DFT results

Task: estimate the ωB97M-V/SMD//B3LYP-D4 with no outer waters result for the aqueous conversion of [In(C2H7NO)(OH)(H2O)3]²⁺ (distorted octahedral, singlet, ligand bound by 1 alcohol OH and 1 amine N, protonated at coordinated alcohol O) to [In(C2H7NO)(OH)(H2O)4]²⁺ (octahedral, singlet, ligand bound by 1 amine N, protonated at alcohol O) (balanced by liquid water; ligand, in any protonation state: ethanolamine) (remark: not checked against measurements).
Answer: standard Gibbs energy change at 25 °C 15.1 kJ/mol

Q: What does rev-vdW-DF2 give for the band of the C-H stretch of CH2 bonded to C and N (the lower in wavenumber of 2 such; one mode per cell) at the reacting site before the step O-H* + O-Hf(NEtMe)3* → (O)2Hf(NEtMe)2* + HNEtMe (earlier: Hf(NEtMe)4 binds at O-H and loses NEtMe as HNEtMe) on amorphous SiO₂ with 4.1 OH/nm² (in-plane cell area of 1.5 nm²) (remark: one small patch, and a learned potential made the glass)?
A: The mean length of the stretching bonds is 1.112 Å.

Q: What does r2SCAN+rVV10//rev-vdW-DF2 give for the reaction of Ru(acac)2* with O* to form Ru(CH₃C(O)CHC(CH₂)O)(acac)* and OH* on the Ru(10-15) surface (acac: acetylacetonate) (remark: the same calculation in rev-vdW-DF2 missed its lab check; the barrier may be too low, as DFT didn't follow the whole path)?
A: The activation barrier from the separately adsorbed reactants is 1.64 eV.

Task: estimate the transition-state theory on PBEsol with r2SCAN+rVV10's prefactor result for a single Ag adatom at a B step (with a triangular microfacet) of Ag(111) (remark: the same calculation in r2SCAN+rVV10 missed its lab check on barriers).
Answer: rate per path of descending the step by a hop (25 °C) 490000 s⁻¹, rate per path of descending the step by a hop (100 °C) 9.6e+06 s⁻¹, rate per path of descending the step by a hop (250 °C) 2.9e+08 s⁻¹ and rate per path of descending the step by a hop (400 °C) 1.9e+09 s⁻¹

Task: estimate the r2SCAN+rVV10 result for polar orthorhombic (Pca21) HfO2 with uncompensated vacancies on 1.56% of the O sites ((111) film at -2% biaxial strain, Hf32O63 cell).
Answer: mean Born effective charge of Hf 5.17 e and mean Born effective charge of O -2.63 e

Task: estimate the ωB97X-D3(BJ) result for the reactant complex of the gas-phase oxidative addition Rh(Me-amd)(CO) + NH3 → RhH(Me-amd)(NH2)(CO) (singlet; Me-amd: N,N'-dimethylacetamidinate).
Answer: entropy at 298 K and 1 bar relative to the separated reactants -143.7 J/(mol K) and total Hirshfeld charge on the first reactant's atoms -0.23 e

Q: What does DFT-r2SCAN give for H_i defect in amorphous In-Ga-Zn oxide, cation ratio In:Ga:Zn = 4:1:1 (mean value for oxygen sites that each bond to 3 indium atoms) (remark: a learned potential made the glass; not checked against measurements)?
A: The energy relative to the average O site (charge +1) is -0.30 eV.

Q: What does CCSD(T)//ωB97X-D3(BJ) give for Ga(AsH₃)⁺ formation from gas-phase GaH(AsH₃) (e⁻ + GaH(AsH₃) → Ga(AsH₃)⁺ + H + 2e⁻) (remark: not checked against measurements)?
A: The thermochemical threshold energy at 0 K is 8.23 eV.

Q: What does HSE06-D3(BJ)//r2SCAN+rVV10 give for the reaction Hf(OCH3)2* + CH3OH(g) → Hf(OCH3)3* + H* (on O) at a top Hf atom (originally bonded to 6 O) on adsorbate-free m-HfO₂(-111) (surface area of 1.31 nm² per cell) (remark: not checked against measurements; a state may be metastable)?
A: The reaction energy of the ligand's uptake is -1.02 eV.

Q: What does ωB97M-V/SMD//B3LYP-D4 with no outer waters give for aqueous-phase [MoF₅(H₂O)]− (octahedral structure, 2S + 1 = 3)?
A: The HOMO energy is -8.499 eV, the LUMO energy (may be a diffuse state) is -0.298 eV, the continuum solvation energy is -303.6 kJ/mol and the dipole moment (about the center of mass) is 9.89 D.

Q: What does DFT-r2SCAN give for interstitial F in RuAl in Pm-3m (under 1 bar of F2, if no compound forms) (remark: not checked against measurements)?
A: The log10 of the solubility in F atoms per host atom (100 °C) is -15.7, the log10 of the solubility in F atoms per host atom (400 °C) is -10.3 and the log10 of the solubility in F atoms per host atom (800 °C) is -7.7.

Q: What does DD-PBE0 on r2SCAN geometries give for an excess Li atom in non-crystalline Al₂SiO₅ (q = 0, average of the lowest-energy sites of the cells) (remark: not checked against measurements; a learned potential made the glass; charge or spin leaves the guest in some cells; an electronic state is unsure)?
A: The solution energy (against a free Li atom) is -1.58 eV.